First-principles data

transition-state theory on optB88-vdW//r2SCAN+rVV10 run on bare W(110) slab, reaction MoCl5 → MoCl4* + Cl* at a full inhibitor layer of butylamine (bound by BuNH2 → C4H10N* + ½ H2; 6.1 per nm²), less one molecule per cell,, 1.48 nm² periodic slab, gas held at 10 Pa (remark: not checked against measurements; from a constrained structure, not a true saddle; other bonds change too; the adsorbed precursor is ionized, so this holds only at about one per cell; the inhibitors move aside, over an unknown barrier; the top may be a constrained point on the way into the layer; with estimated vibrations) finished: log10 of the net rate per site in s⁻¹, ignoring competing reactions (250 °C) = 1.0, log10 of the net rate per site in s⁻¹, ignoring competing reactions (400 °C) = 2.6, log10 of the net rate per site in s⁻¹, ignoring competing reactions (550 °C) = 2.1
transition-state theory on rev-vdW-DF2//r2SCAN+rVV10 run on amorphous SiO2 with 4.1 OH per nm², reaction O-H* + Ru(EtCp)2 → O-Ru(EtCp)* + EtCpH (Ru(EtCp)2 = bis(ethylcyclopentadienyl)ruthenium) at a full inhibitor layer of bis(dimethylamino)dimethylsilane (bound by SiMe2(NMe2)2 + H* → SiC4H12N* + C2H7N; 2.1 per nm²), 1.45 nm² cell, gas at 10 Pa (remark: not checked against measurements; one patch of a glass that a learned potential made; the slab has a lower form; with estimated vibrations) finished: log10 of the net rate per site in s⁻¹, ignoring competing reactions (150 °C) = -32.9, log10 of the net rate per site in s⁻¹, ignoring competing reactions (250 °C) = -27.3, log10 of the net rate per site in s⁻¹, ignoring competing reactions (350 °C) = -23.4